Calculated properties

MACE-MPA-0 (machine-learned potential) predicts that the corundum-type indium oxide (0001) surface in No. 167 (film 4.8 angstroms in thickness) has a surface energy γ of 1.15 J m⁻².
PET-OMat-S (machine-learned potential) gives the rhombohedral ordered Mg₀.₂₅Cd₀.₇₅Te (112̄0) surface in No. 160 (film 9.2 angstroms in thickness) a surface energy γ of 0.21 J m⁻².
Experimentally, the (001) surface of MgO (Fm-3m) has a surface energy of 1.15 J/m² (rock-salt, (001) face). PBE+D2 gives the (001) surface of MgO in Fm-3m (10.5 Å film) (remark: doubtful: it includes the strain energy of another functional's geometry) a surface energy γ of 1.29 J m⁻².
PET-MAD-S 1.6+D3(BJ) (machine-learned potential) predicts that the (010) surface of GaBAl2As2Sb2 in Cm (4.0 Å film) has a surface energy γ of 0.68 J m⁻².
Measurements on the (110) surface of GaP (F-43m) find a surface energy of 1.9 J/m² (zinc-blende, (110) face). MS2 predicts that a (110) slab of GaP (gallium phosphide) (film 7.7 angstroms in thickness) (remark: doubtful: it includes the strain energy of another functional's geometry) has a surface energy γ of 0.87 J m⁻².
DFT (PBE) predicts that the cubic Ga1 Li2 Pd1 (110) surface in No. 216 (film 10.6 angstroms in thickness) has a surface energy γ of 0.95 J m⁻².
PET-OMAD-S (machine-learned potential) gives the cubic ordered Ta₀.₂₅Nb₀.₇₅ (110) surface in No. 225 (film 9.4 angstroms in thickness) a surface energy γ of 2.21 J m⁻².
DFT (PBEsol) predicts that the monoclinic ordered Sc₀.₅In₀.₅N (010) surface in No. 12 (film 4.8 angstroms in thickness) has a surface energy γ of 2.41 J m⁻².
PET-OMat-S (machine-learned potential) gives the orthorhombic Ni1 Pd1 Si2 (100) surface in No. 31 (film 10.2 angstroms in thickness) a surface energy γ of 1.35 J m⁻².
vdW-DF-cx gives the (11-20) surface of In2GaAl2As5 in R3m (6.2 Å film) (remark: doubtful: it includes the strain energy of another functional's geometry) a surface energy γ of 0.77 J m⁻².
PBE+D4 gives the trigonal As1 Ga1 In1 Sb1 (112̄0) surface in No. 156 (film 4.4 angstroms in thickness) (remark: doubtful: it includes the strain energy of another functional's geometry) a surface energy γ of 0.53 J m⁻².
WC predicts that a (100) slab of orthorhombic Li₂GeO₃ (lithium metagermanate) in No. 36 (film 4.8 angstroms in thickness) (remark: doubtful: it includes the strain energy of another functional's geometry) has a surface energy γ of 0.69 J m⁻².
When W (bcc, Im-3m) is measured, the mean surface energy is 2.8 J/m². DFT (PBE) gives the (111) surface of W in Im-3m (7.3 Å film) a surface energy γ of 3.70 J m⁻².
DFT (LDA) predicts that a (100) slab of tetragonal ZnO (zinc oxide) in No. 136 (film 11.1 angstroms in thickness) has a surface energy γ of 0.83 J m⁻².
PET-MAD-S 1.6+D3(BJ) (machine-learned potential) predicts that the tetragonal ordered InAs₀.₈Sb₀.₂ (100) surface in No. 119 (film 6.6 angstroms in thickness) has a surface energy γ of 0.71 J m⁻².
DFT (r2SCAN) predicts that the (111) surface of antifluorite Mg2Sn in Fm-3m (15.7 Å film) has a surface energy γ of 0.51 J m⁻².
DFT (PBE) gives the monoclinic Ge1 Si1 Ti1 (001) surface in No. 15 (film 6.5 angstroms in thickness) a surface energy γ of 1.69 J m⁻².
DFT (r2SCAN) predicts that the (10-10) surface of PtAu in R-3m (4.9 Å film) (remark: doubtful: it includes the strain energy of another functional's geometry) has a surface energy γ of 1.36 J m⁻².
PBE+D3 gives the anti-PbCl2-type rubidium sulfide (010) surface (film 10.1 angstroms in thickness) (remark: doubtful: it includes the strain energy of another functional's geometry) a surface energy γ of 0.43 J m⁻².
optB86b-vdW gives the rhombohedral ordered Ca₀.₅Ba₀.₅S (112̄0) surface in No. 166 (film 8.5 angstroms in thickness) (remark: doubtful: it includes the strain energy of another functional's geometry) a surface energy γ of 0.88 J m⁻².
DFT (LDA) predicts that the D022 titanium trialuminide (100) surface in No. 139 (film 5.7 angstroms in thickness) (remark: doubtful: it includes the strain energy of another functional's geometry) has a surface energy γ of 2.15 J m⁻².
DFT (PBEsol) gives the (11-20) surface of HfVN2 in P-6m2 (7.3 Å film) a surface energy γ of 2.40 J m⁻².
DFT (PBE) gives the orthorhombic Al2 As3 Ga1 (100) surface in No. 44 (film 8.1 angstroms in thickness) a surface energy γ of 0.65 J m⁻².
DFT (PBEsol) gives the orthorhombic Au1 Cu1 Sn2 (001) surface in No. 58 (film 4.4 angstroms in thickness) (remark: doubtful: it includes the strain energy of another functional's geometry) a surface energy γ of 0.83 J m⁻².